DFT results

According to Boltzmann equation in r2SCAN, rhombohedral YOF [R-3m] has a relative coherence contribution to the lattice thermal conductivity at 300 K (BTE, r2SCAN) of 4.97 %, a lattice thermal conductivity anisotropy ratio κ_max/κ_min at 300 K (BTE, r2SCAN) of 1.45, a lowest directional κL at 300 K (r2SCAN, phonon BTE) of 5.85 W m⁻¹ K⁻¹, a mean ratio of phonon line width to phonon frequency at 300 K (DFT-BTE, r2SCAN) of 2.59 % and an average lattice thermal conductivity at 300 K (r2SCAN) of 7.59 W m⁻¹ K⁻¹.
At the DFT (r2SCAN) level, CdZn4Se4S [I-4] shows an average volume per atom of 23.1 Å3/atom.
At the hybrid DFT (HSE06) level, orthorhombic Nd3BiO4Cl4 [Pmm2, #25] shows a ΔHf of -2.73 eV per atom.
At the r2SCAN+rVV10 level, PON [I212121] shows an average volume per atom of 12.1 Å3/atom.
According to r2SCAN, from the optical spectrum, orthorhombic DyFe4Si2 [Pnnm, #58] has a plasma frequency ωp of the free electrons of 3.13 eV.
According to r2SCAN+rVV10, Sn2TeS [Pm] has an average volume per atom of 28.8 Å3/atom.
At the DFT (r2SCAN) level, cubic MgZr3N [Pm-3m, #221] shows a density of 5.62 g/cm^3, a ΔE vs. competing phases of 34 meV/atom, a cohesive energy (E_coh) of 5.52 eV per atom and a density of states at the Fermi level of 0.46 per eV per atom.
At the DFT (r2SCAN) level, tetragonal V2B [I4/mcm, #140] shows a density of 6.00 g/cm^3, a ΔE vs. competing phases of 55 meV/atom, a cohesive energy (E_coh) of 5.79 eV per atom and a density of states at the Fermi level of 0.58 per eV per atom.
According to r2SCAN+rVV10, tetragonal HfNi2Al5 [I4/mmm, #139] has an average volume per atom of 14.2 Å3/atom.
At the Boltzmann equation in r2SCAN+U level, Na2Ti3Cl8 [R-3m] shows a relative contribution of phonon coherences to the lattice thermal conductivity at 300 K (BTE, r2SCAN+U) of 13.52 % and a mode-averaged phonon linewidth normalized by frequency at 300 K in r2SCAN with a Hubbard U correction of 3.2 %.
At the r2SCAN+rVV10 level, hexagonal close-packed Zn shows a density of 7.71 g/cm^3, a ΔE vs. competing phases of 0 meV/atom, a cohesive energy (E_coh) of 1.68 eV per atom and a density of states at the Fermi level of 0.18 per eV per atom. Measurements on Zn (P63/mmc) find a density of 7.13 g/cm³ (distorted hcp) and a cohesive energy of 1.35 eV per atom (hcp, 0 K).
At the r2SCAN+rVV10 level, the (100) facet of monoclinic BaCu2Sn2 [C2/m, #12] shows an E_surf of 0.84 J/m².
At the r2SCAN+rVV10 level, hexagonal Zr2NiAs2 [P63/mmc, #194] shows a ΔHf of -1.16 eV per atom.
At the HSE06+D3 level, rhombohedral Bi8Te3 [R-3m, #166] shows a calculated energy band gap of 0.00 eV.
At the r2SCAN+rVV10 level, the (121) facet of orthorhombic NaHgF3 [Pnma, #62] (remark: perhaps lowered by a distortion) shows an E_surf of 0.47 J/m².
According to DFT (r2SCAN), B1 ScS has a r2SCAN Fermi-surface spread of the superconducting gap Δk, including any spin-orbit correction of 54 %, a clean-limit λL (r2SCAN, SOC-corrected where applicable) of 40 nm, a ξ_clean (r²SCAN, incl. spin-orbit coupling correction, if any) of 62 nm, a product λ⟨ω²⟩ of EPC constant and mean square phonon frequency in r2SCAN, with any SOC correction of 327 meV² and an Allen–Dynes logarithmic average frequency of 16.0 meV.
At the G0W0@r2SCAN level, rhombohedral InSnTe2 [R-3m, #166] shows a τe at 2 eV (G₀W₀) of 12.9 fs, an electron IMFP at 2 eV (G0W0) of 12.8 nm, an electron IMFP at 5 eV (G0W0) of 2.3 nm, an inelastic lifetime τ of 2 eV holes in the G0W0 approximation of 8.2 fs and an inelastic mean free path (IMFP) of 2 eV holes from G₀W₀ of 6.0 nm.
At the DFT (r2SCAN) level, AlB2-type YSi2 shows a density of 4.20 g/cm^3, a ΔE vs. competing phases of 96 meV/atom, a cohesive energy (E_coh) of 5.03 eV per atom and a density of states at the Fermi level of 0.61 per eV per atom. As measured, it has a density of 4.265 g/cm³ (hexagonal, X-ray).
At the Meep, on r2SCAN with the gap of HSE06 level, monoclinic Ag2HgSnSeS3 [Cm, #8] shows a WGP extinction ratio at 365 nm of 9.8 dB and a wire-grid polarizer transmittance at 365 nm of 78 %.
According to DFT (r2SCAN), triclinic SrLaTa2O3N3 [P1, #1] has a ΔHf of -2.42 eV per atom.
At the hybrid DFT (HSE06) level, chalcopyrite LiAlTe2 shows a lattice contribution to the a-axis thermal conductivity at 300 K (HSE06 + BTE) of 6.65 W m⁻¹ K⁻¹, a lattice thermal conductivity along the b axis at 300 K from the Boltzmann transport equation with HSE06 of 6.65 W m⁻¹ K⁻¹, a lattice thermal conductivity along the c axis at 300 K (BTE, HSE06) of 8.84 W m⁻¹ K⁻¹, a phonon mean-free-path at a normalised accumulated thermal conductivity of 0.5 at 300 K (Peierls–Boltzmann equation, HSE06) of 139.1 nm, an isotropic average of κl at 300 K in the absence of isotopic disorder (HSE06 Boltzmann transport calculation) of 7.66 W m⁻¹ K⁻¹ and a relative weight of the four-phonon channel in the scattering of phonons that carry heat, from HSE06-based Boltzmann transport at 300 K of 14.5 %.
According to DFT (r2SCAN), tetragonal La4Sn2O [I4/mmm, #139] has a ΔHf of -1.49 eV per atom.
At the r2SCAN+U level, tetragonal LiGdUF8 [I-4, #82] (remark: the magnetic order is undecided) shows a net magnetization of 0.45 μB per atom.
At the DFT (r2SCAN) level, tetragonal GdCo2B2 [I4/mmm, #139] (remark: the magnetic order is undecided) shows a net magnetization of 1.41 μB per atom. When it is measured, the saturation moment per atom is 1.4 μB (single crystal).